DFT results

[r2SCAN] NaLi6TaO6 (R-3m): V/N = 9.7 A^3/atom